Calculated properties

Calculations on orthorhombic GeInO10TiTl3 (space group Pmn2_1) with DFT-HSE06 yield a ΔEf of -1.44 eV atom⁻¹.
With r2SCAN+rVV10, against HSE06's band edges, we obtain for P on S's site in ZnS (space group P42/mnm) a dopant acceptor level above the VBM of 1.16 eV and a deepest defect energy level (above the VBM or below the CBM, whichever is closer) of 1.16 eV.
Calculations on monoclinic As2O7W (space group C2) with r2SCAN+U yield a ΔEf of -1.62 eV atom⁻¹.
Calculations on Cs3LuH6 (space group P-1) with DFT-HSE06 yield a ΔEf of -0.32 eV atom⁻¹.